Computed values

r2SCAN predicts that Hf<sub>5</sub>CuPb<sub>3</sub> (space group P6<sub>3</sub>/mcm, no. 193) has a plasma frequency ω<sub>p</sub> of 2.85 eV, a Fermi-surface rms average of v<sub>F</sub> of 3.06 ×10⁵ m/s, an electrical resistivity times electron MFP of 20.1 ×10⁻¹⁶ Ω m², a plasma frequency along the direction where it is lowest of 1.85 eV, a maximum plasma frequency of 4.19 eV and a ρ × λ (best axis) of 10.1 ×10⁻¹⁶ Ω m².
r2SCAN gives AgAuZn2 (space group Fm-3m) a N_4d(E<sub>F</sub>) of Ag in states/(eV·Ag atom) of 0.033, a N_5d(E<sub>F</sub>) of Au in states/(eV·Au atom) of 0.053 and a N_3d(E<sub>F</sub>) of Zn in states/(eV·Zn atom) of 0.004.
r2SCAN gives ScMn<sub>2</sub>Si<sub>2</sub> (space group I4/mmm, no. 139) a compression modulus of 136 GPa.
r2SCAN predicts that La<sub>2</sub>Au<sub>2</sub>In<sub>3</sub> (space group C2/m, no. 12) has a N_5d(E<sub>F</sub>) of La in states/(eV·La atom) of 0.99, a N_4f(E<sub>F</sub>) of La in states/(eV·La atom) of 0.11, a N_5d(E<sub>F</sub>) of Au in states/(eV·Au atom) of 0.10, a N_5s(E<sub>F</sub>) of In in states/(eV·In atom) of 0.055 and a N_5p(E<sub>F</sub>) of In in states/(eV·In atom) of 0.53.
r2SCAN gives ZrRu<sub>3</sub>Ga<sub>2</sub> (space group P-3m1, no. 164) an ε″ (interband, 3 eV) of 19 and an ε″ (interband, 5 eV) of 14.
r2SCAN+rVV10 predicts that AsP (space group C2/m, no. 12) has a modulus of rigidity of 35.3 GPa, a Young's modulus E of 84.7 GPa, a Poisson's coefficient ν of 0.20, a crystal density of 4.58 g/cm³, a K of 30.7 GPa and an elastic anisotropy index Aᵁ of 6.1.
r2SCAN predicts that Rh<sub>2</sub>B (space group Pnnm, no. 58) has a compression modulus of 254 GPa.
r2SCAN+U predicts that YCrO4 (space group I4122) has a VB effective density of states at 300 K of 6.2e+20 per cm³, a splitting between the top valence band and the next same-spin band of 0.00 eV and a magnitude of the VBM offset between spin channels of 2.08 eV.
r2SCAN predicts that W<sub>2</sub>Mo<sub>5</sub> (space group R-3m, no. 166) has a ⟨V<sub>Bader</sub>⟩(W) of 16.9 Å^3 and a ⟨V<sub>Bader</sub>⟩(Mo) of 15.2 Å^3.
r2SCAN+rVV10 predicts that C15H13NO (space group Cc) has a stiffness coefficient c<sub>46</sub> of 2.1 GPa.
r2SCAN+rVV10 predicts that PbSn<sub>3</sub>Te<sub>4</sub> (space group Pm-3m, no. 221) has a stiffness coefficient c<sub>11</sub> of 132 GPa, a stiffness coefficient c<sub>12</sub> of 2.6 GPa and a stiffness coefficient c<sub>44</sub> of 16.0 GPa.
r2SCAN gives Ce<sub>2</sub>FePt<sub>3</sub>Si<sub>4</sub> (space group P-4m2, no. 115) an electronic density of states N(E<sub>F</sub>) with SO coupling of 0.59 per eV per atom.
r2SCAN predicts that chalcopyrite BeSiN<sub>2</sub> has an average Bader charge of Be of 1.73 e, an average Bader charge of Si of 3.17 e and an average Bader charge of N of -2.45 e.
r2SCAN predicts that HfTi<sub>2</sub>Ni<sub>2</sub> (space group P4/mbm, no. 127) has a Hf 5d electron count per atom (filled states) of 3.2, an occupied Hf 5d band centre relative to E<sub>F</sub> of -1.88 eV, a Ti 3d electron count per atom (filled states) of 2.9, an occupied Ti 3d band centre relative to E<sub>F</sub> of -1.85 eV, a Ni 3d electron count per atom (filled states) of 8.8 and an occupied Ni 3d band centre relative to E<sub>F</sub> of -2.43 eV.
r2SCAN predicts that Ti2CoP (space group P21/m) has a reflectivity for light of wavelength 450 nm of 51 %, a reflectivity for light of wavelength 550 nm of 51 %, a reflectivity for light of wavelength 633 nm of 52 % and a reflectivity for light of wavelength 650 nm of 52 %.
r2SCAN gives ZnBeSe<sub>2</sub> (space group Pmn2<sub>1</sub>, no. 31) a volume per atom of 19.9 Å³ per atom.
r2SCAN gives Na<sub>3</sub>WO<sub>4</sub>Cl (space group P4/nmm, no. 129) a m* of holes parallel to the (001) plane of 44 m_e and an effective mass of holes in the c direction of 7.9 m_e.
r2SCAN gives LaNi2Ga2 (space group I4/mmm) a density of electronic states at ε<sub>F</sub> of 0.88 per eV per atom.
r2SCAN predicts that Zr<sub>2</sub>(PO<sub>4</sub>)<sub>3</sub> (space group Pbcn, no. 60) has a ⟨V<sub>Bader</sub>⟩(Zr) of 10.0 Å^3, a ⟨V<sub>Bader</sub>⟩(P) of 2.8 Å^3 and a ⟨V<sub>Bader</sub>⟩(O) of 17.6 Å^3.
r2SCAN gives Mg<sub>3</sub>IrAl<sub>3</sub>Ge<sub>2</sub> (space group P-62m, no. 189) a plasma frequency ω<sub>p</sub> of 5.25 eV, a Fermi-surface rms average of v<sub>F</sub> of 6.69 ×10⁵ m/s, an electrical resistivity times electron MFP of 12.8 ×10⁻¹⁶ Ω m², a plasma frequency along the direction where it is lowest of 5.07 eV, a maximum plasma frequency of 5.60 eV and a ρ × λ (best axis) of 11.8 ×10⁻¹⁶ Ω m².
r2SCAN gives pseudowollastonite-type BaGeO3 (space group C2/c) a compression modulus of 63 GPa.
r2SCAN+rVV10 predicts that C<sub>4</sub>H<sub>16</sub>Cl<sub>4</sub>CuN<sub>2</sub>O<sub>2</sub> (space group C2/c, no. 15) has an abs(C<sub>Q</sub>) for Cu of 79.1 MHz, a highest Cu NQR frequency of 39.5 MHz, a main component V<sub>zz</sub> of the EFG tensor at O of -14.3 ×10²¹ V/m², a (V<sub>xx</sub> − V<sub>yy</sub>)/V<sub>zz</sub> at the O site of 0.81, an abs(C<sub>Q</sub>) for O of 8.84 MHz and a highest O NQR frequency of 2.41 MHz.
r2SCAN gives TiZn (space group P4/mmm, no. 123) a dip position in the reflection spectrum of 520 nm and a dip reflectivity R<sub>dip</sub> of 49 %.
r2SCAN+U gives CoSbF5 (space group C2/c) a nearest-neighbour bond length d(Co–F) of 1.97 Å and a nearest-neighbour bond length d(Sb–F) of 1.97 Å.
r2SCAN gives Sm<sub>3</sub>Zn<sub>11</sub> (space group Immm, no. 71) a compression modulus of 82 GPa.
r2SCAN+rVV10 shifted to the HSE06 gap predicts that NaInGeS4 (space group Cmcm) has a calculated absorption onset energy minus bandgap of 0.33 eV, an optical absorption edge at 10 μm⁻¹ (direct transitions only) of 4.18 eV, a direct-transition absorption coefficient α(589 nm) of 0.00 per μm and an ideal solar conversion efficiency of a 0.5 micron thick PV cell without phonon-assisted absorption of 5.2 %.
r2SCAN gives Ca<sub>2</sub>Pd<sub>4</sub>As<sub>3</sub> (space group I-4m2, no. 119) a reflectivity for light of wavelength 450 nm of 42 %, a reflectivity for light of wavelength 550 nm of 44 %, a reflectivity for light of wavelength 633 nm of 50 % and a reflectivity for light of wavelength 650 nm of 52 %.
r2SCAN predicts that Cu<sub>5</sub>AuZnGa<sub>2</sub> (space group Cmc2<sub>1</sub>, no. 36) has an average Bader charge of Cu of -0.06 e, an average Bader charge of Au of -0.74 e, an average Bader charge of Zn of 0.38 e and an average Bader charge of Ga of 0.34 e.
r2SCAN+rVV10 shifted to the HSE06 gap gives KVOCl4 (space group C2) a n<sub>b</sub>(589 nm) of 1.96, a refractive index along c* at a wavelength of 589 nm of 2.24 and a refractive index along the a axis at 589 nm of 2.37.
r2SCAN predicts that Sc3MgIr4 (space group R-3m) has a modulus of rigidity of 81.5 GPa, a Young's modulus E of 211 GPa, a Poisson's coefficient ν of 0.30, a crystal density of 12 g/cm³, a K of 173 GPa and an elastic anisotropy index Aᵁ of 0.06.
r2SCAN gives PtSO<sub>4</sub> (space group C2/c, no. 15) a hole mass 10° off the ab-plane normal of 2.2 m_e, an effective mass of holes in the b direction of 4.8 m_e and a m<sub>h</sub>* (10° from a) of 6.1 m_e.
r2SCAN gives Hf<sub>3</sub>Zr<sub>3</sub>MnBi<sub>2</sub> (space group P-62m, no. 189) a main component V<sub>zz</sub> of the EFG tensor at Hf of -6.43 ×10²¹ V/m², a (V<sub>xx</sub> − V<sub>yy</sub>)/V<sub>zz</sub> at the Hf site of 0.22, an abs(C<sub>Q</sub>) for Hf of 524 MHz, a highest Hf NQR frequency of 112 MHz, a main component V<sub>zz</sub> of the EFG tensor at Zr of -7.32 ×10²¹ V/m² and a (V<sub>xx</sub> − V<sub>yy</sub>)/V<sub>zz</sub> at the Zr site of 0.65.